DFT results

Compound	Space group	Case	Method	Remark	Calculated bandgap [eV]	lab value
trigonal CuNaBrI (11-20)	No. 156	10.8 Å thick film	AM05	-	2.26	-
hexagonal Al3MnY3Si2	No. 189	-	TM	not the ground state	0.00	-
rhombohedral ordered Sn0.8Ge0.2Te (11-20)	No. 166	8.8 Å thick film	HSE	-	0.72	-
Ge2SeTe	Pmc21	sheet, 2 layers	SCAN	doubtful: the cells may differ in a second way, such as a distortion that only some of them made, so their differences needn't come from the stated change	0.63	-
cubic InCuRhNb	No. 216	-	LDA (VWN)	doubtful: the gap is so narrow that the bands may be crossed or inverted	0.05	-
TiAg2Al	P4/mmm	(110) surface, 4.2 Å film	r2SCAN+rVV10	-	0.00	-
monoclinic Nb2HfTe6	No. 12	two-dimensional structure, number of layers: 2	HSE06+D3(BJ)	-	0.00	-
rhombohedral Al4AgCo2	No. 166	-	r²SCAN	-	0.00	-
trigonal SbSeCl	No. 156	-	TASK	-	1.72	-
MnFePtNi3	P4mm	-	HSEsol	-	0.00	-
kesterite-type copper zinc silicon sulfide	-	-	sX-LDA	-	3.06	Cu2ZnSiS4 (α, orthorhombic): band gap = 3.04 eV
monoclinic ordered Hf3.5Zr0.5C2SO	No. 6	-	OFR2	-	0.00	-
orthorhombic Ga6Mn5 (001)	No. 71	5.9 Å thick film	r²SCAN	-	0.00	-
Ru2IrCuAl2	P4/mmm	(110) surface, 8.4 Å film	GGA-PBEsol	-	0.00	-
tetragonal Cu2HfSc3 (110)	No. 123	9.0 Å thick film	r²SCAN	-	0.00	-
monoclinic IrTi4Zr (100)	No. 12	8.1 Å thick film	HSE03	-	0.00	-